Calculated properties

According to transition-state theory on optB88-vdW//r²SCAN+rVV10, the reaction O-H* + CCTBA → O-Co2(CO)6(C6H10·H)* (CCTBA = dicobalt hexacarbonyl tert-butylacetylene) on amorphous SiO2 with 4.1 OH per nm² (1.45 nm² cell, gas at 10 Pa) (remark: r2SCAN+rVV10 missed its lab check on sticking probabilities; one patch of a glass that a learned potential made; the adsorbed and transition states count from slightly different forms of the surface; the product can fall back, so it assumes a further step that takes 1 s; the reference surface relaxed to a lower form; the slab has a lower form; with estimated vibrations) has a log10 of the net rate per site in s⁻¹, ignoring competing reactions (150 °C) of -8.2, a log10 of the net rate per site in s⁻¹, ignoring competing reactions (250 °C) of -9.7, a log10 of the net rate per site in s⁻¹, ignoring competing reactions (350 °C) of -10.8 and a log10 of the net rate per site in s⁻¹, ignoring competing reactions (450 °C) of -11.5.

According to transition-state theory on optB88-vdW//r²SCAN+rVV10, the reaction [C4H11O3P]* + Ru(tmm)(CO)3 → [C4H11O3P]Ru(tmm)(CO)2* + CO (Ru(tmm)(CO)3 = tricarbonyl(trimethylenemethane)ruthenium) at a full inhibitor layer of butylphosphonic acid (bound by BuPO3H2 → PC4H10O3* + ½ H2; 5.7 per nm²) on bare Ru(0001) slab (surface cell area 1.57 nm², p = 10 Pa) (remark: not checked against measurements; from a constrained structure, not a true saddle; the final products' energy is unknown; the reference layer relaxed to a lower form; with estimated vibrations) has a log10 of the net rate per site in s⁻¹, ignoring competing reactions (150 °C) of -72.9, a log10 of the net rate per site in s⁻¹, ignoring competing reactions (250 °C) of -59.2 and a log10 of the net rate per site in s⁻¹, ignoring competing reactions (350 °C) of -49.8.

According to transition-state theory on optB88-vdW//r²SCAN+rVV10, the reaction O-H* + Mo(NMe2)4 → O-Mo(NMe2)3* + HNMe2 (Mo(NMe2)4 = tetrakis(dimethylamido)molybdenum) at a full inhibitor layer of (dimethylamino)trimethylsilane (bound by SiMe3(NMe2) + H* → SiC3H9* + C2H7N; 2.7 per nm²), less one molecule per cell, on a-Al2O3 with an OH site density of 7.2 sites/nm² (surface cell area 1.11 nm², p = 10 Pa) (remark: not checked against measurements; its electronic state is in doubt; one patch of a glass that a learned potential made; the slab has a lower form; with estimated vibrations) has a log10 of the net rate per site in s⁻¹, ignoring competing reactions (150 °C) of -4.6, a log10 of the net rate per site in s⁻¹, ignoring competing reactions (250 °C) of -4.6 and a log10 of the net rate per site in s⁻¹, ignoring competing reactions (350 °C) of -4.5.

According to transition-state theory on optB88-vdW//r²SCAN+rVV10, the reaction [C5HF6O2]* + HfCl4 → Cl* + [C5HF6O2]HfCl3 at a full inhibitor layer of hexafluoroacetylacetone (enol) (bound by Hhfac + NH2* → C5HO2F6* + NH3; 1.7 per nm²) on amorphous Si3N4 with 4.3 NH2 and 4.3 NH per nm² (1.16 nm² cell, gas at 10 Pa) (remark: not checked against measurements; its edge-sharing tetrahedra may be unusually reactive; one patch of a glass that a learned potential made; the slab has a lower form; with estimated vibrations) has a log10 of the net rate per site in s⁻¹, ignoring competing reactions (150 °C) of -10.4, a log10 of the net rate per site in s⁻¹, ignoring competing reactions (250 °C) of -8.6 and a log10 of the net rate per site in s⁻¹, ignoring competing reactions (350 °C) of -7.3.

At the transition-state theory on optB88-vdW//r²SCAN+rVV10 level, the reaction [C2H3O2]* + Mo(cht)(CO)3 → [C2H3O2]Mo(cht)(CO)2* + CO (Mo(cht)(CO)3 = tricarbonyl(cycloheptatriene)molybdenum) at a full inhibitor layer of acetic acid (bound by AcOH → C2H3O2* + ½ H2; 7.4 per nm²), less one molecule per cell, on bare W(110) slab (surface cell area 1.48 nm², p = 10 Pa) (remark: not checked against measurements; a lower path may exist; from a constrained structure, not a true saddle; with estimated vibrations) shows a log10 of the net rate per site in s⁻¹, ignoring competing reactions (150 °C) of -22.4, a log10 of the net rate per site in s⁻¹, ignoring competing reactions (250 °C) of -19.1 and a log10 of the net rate per site in s⁻¹, ignoring competing reactions (350 °C) of -16.7.